Computed values

Within B3LYP-D4/C-PCM, the second intermediate in the aqueous cleavage of the Si-Si bond of Si(SiH3)2(OH)-SiH3 (a cluster model of silicon) by OH⁻ with N(CH3)4⁺ (3 further explicit waters, etchant at 1 mol/L, its parts already together, associative path; at this point: with the bond broken and a new group on the center) is found to have a Si-Si distance (bond to the leaving group) of 4.091 Å.
the third transition state in the aqueous cleavage of the Si-Si bond of SiH(SiH3)(OH)-SiH3 (a cluster model of silicon) by HF2⁻ (3 further explicit waters, etchant at 1 mol/L, associative path; at this point: 2 H transfers) was studied in B3LYP-D4/C-PCM, where its Si-Si distance (bond to the leaving group) equals 3.986 Å and its magnitude of the imaginary frequency equals 374 cm-1.
the gas-phase silylation SiCl(CH3)3 + SiH4 → CH3Si(CH3)2SiH3 + HCl was studied in ωB97X-D3(BJ), where its Si-Si distance (new bond in the first product) equals 2.33 Å, its Si-Si Mayer bond order (new bond in the first product) equals 0.93, its Hirshfeld charge on the Si at the reaction site in the first product equals 0.29 e, its H-Cl distance (new bond in the second product) equals 1.28 Å and its H-Cl Mayer bond order (new bond in the second product) equals 0.99.
the transition state for gas-phase oxidative addition of Si₂H₆ to PtCl₂(CO) to give Pt(SiH₃)₂Cl₂(CO) (singlet path) was studied in ωB97X-D3(BJ), where its Si-Si distance (breaking bond) equals 2.45 Å, its Si-Si Mayer bond order (breaking bond) equals 0.76, its Pt-Si distance (shorter forming bond) equals 2.46 Å, its Pt-Si Mayer bond order (shorter forming bond) equals 0.36, its Pt-Si distance (longer forming bond) equals 2.64 Å and its Pt-Si Mayer bond order (longer forming bond) equals 0.30.